Calculated properties

DFT-LDA run on InGa2B2As5 in R3m finished: calculated gap between filled and empty levels = 0.000 eV
hybrid DFT (HSE06) run on In4As3Sb in P1, neutral vacant indium site (site 5 of 5), 32-site supercell (remark: doubtful: a missing or small moment may come from starting with too little spin, or none) finished: calculated gap between filled and empty levels = 0.000 eV
r2SCAN+rVV10 run on GaAl5N3P3 in P3m1 finished: calculated gap between filled and empty levels = 0.000 eV
DFT (r2SCAN) run on In3PAsSb in P-4m2, neutral indium-on-arsenic antisite defect, 24-site supercell finished: calculated gap between filled and empty levels = 0.000 eV
hybrid DFT (HSE06) run on hexagonal BaTiO3 in P63/mmc, Cu substituting for Ti (site 1 of 2), 1 in 6 finished: calculated gap between filled and empty levels = 0.000 eV, net spin moment of the cell = 1 μB, largest spin moment on one atom = 1.029 μB
DFT (r2SCAN) run on RbCd4P2As in R-3m, Se substituting for P, 25% Se finished: calculated gap between filled and empty levels = 0.000 eV
HSE12s run on Ge2Sb4STe7 in Cm, neutral Te vacancy (site 2 of 7), 42-atom cell finished: calculated gap between filled and empty levels = 0.000 eV
AM05 run on In3AlAs2Sb2 in P3m1, Se substituting for Sb (site 2 of 2), 1 in 8 finished: calculated gap between filled and empty levels = 0.000 eV